DFT results

We ran r2SCAN on CoNi$_{2}$Cu (C2/m) and found that its density of states within about 0.2 eV of the Fermi energy is 0.854 states/eV per atom, its average band velocity magnitude at E$_{F}$ is 3.244 10⁵ m/s, its near-E$_{F}$ spin polarization is -65.90 % and its maximum local spin moment is 1.871 Bohr magnetons.
We ran LDA on hcp niobium and found that its density of states within about 0.2 eV of the Fermi energy is 1.413 states/eV per atom and its average band velocity magnitude at E$_{F}$ is 4.723 10⁵ m/s.
When IrRh$_{2}$Al$_{3}$ (C2/m) ((001) in-plane biaxial strain of -2.4%) is calculated with PBEsol, the cell length a is 8.231 Å, the length of lattice vector b is 5.808 Å, the lattice parameter c is 6.756 Å, the ρ$_{calc}$ is 10.35 g/cc, the average nearest-neighbour interatomic distance is 2.518 Å and the minimum first-shell coordination distance d$_{min}$ of Rh is 2.517 Å.
When SrPtSb (P$\bar{6}$m2) ((0001)-plane biaxial strain: +1.5%, cell clamped out of plane) is calculated with WC, the density of states within about 0.2 eV of the Fermi energy is 0.485 states/eV per atom and the average band velocity magnitude at E$_{F}$ is 6.086 10⁵ m/s.